DFT results

At the r2SCAN level, rhombohedral Ba4ScWReO12 in No. 160 shows a first-neighbor distance r(Re–O) of 1.81 Å, a first-neighbor distance r(W–O) of 1.84 Å, a first-neighbor distance r(Sc–O) of 2.07 Å and a first-neighbor distance r(Ba–O) of 2.77 Å.
At the r²SCAN+U level, orthorhombic KLuCoO3 in No. 63 shows a first-neighbor distance r(Co–O) of 1.91 Å, a first-neighbor distance r(Lu–O) of 2.24 Å and a first-neighbor distance r(K–O) of 2.83 Å.
According to r²SCAN+rVV10, rhombohedral NaScGa2I6 in No. 146 has a first-neighbor distance r(Sc–I) of 2.87 Å, a first-neighbor distance r(Na–I) of 3.12 Å and a first-neighbor distance r(Ga–I) of 3.22 Å.
According to r²SCAN+rVV10, monoclinic Hg5Re2O10 in No. 14 has a first-neighbor distance r(Re–O) of 1.73 Å and a first-neighbor distance r(Hg–O) of 2.04 Å.